DFT results

| compound | symmetry | functional | 300 K effective moment of the f-block ion in the free-ion limit [Bohr magnetons] |
|---|---|---|---|
| BaEu2PdO5 (barium europium palladium oxide) | P4/mbm, #127 | the free ion's multiplets | 3.1 |
| RbSmTe2 (rubidium samarium telluride) | R-3m, #166 | the free ion's multiplets | 1.6 |
| YbHO | F-43m | the free ion's multiplets | 4.5 |
| EuZr(BO3)2 | R-3c, #167 | the free ion's multiplets | 7.9 |
| Sm2Bi intermetallic | P-62m, #189 | the free ion's multiplets | 1.6 |
| LaEuO3 | P3m1 | the free ion's multiplets | 3.1 |
| LiSmSn2 | Cmcm | the free ion's multiplets | 1.6 |
| Sm3Hg5 intermetallic | Cmcm, #63 | the free ion's multiplets | 1.6 |
| europous sulfate | Cmcm, #63 | the free ion's multiplets | 7.9 |
| Sm3CSb | Pm-3m, #221 | the free ion's multiplets | 1.6 |
| SmAuAs2 (samarium gold arsenide) | Pnma, #62 | the free ion's multiplets | 1.6 |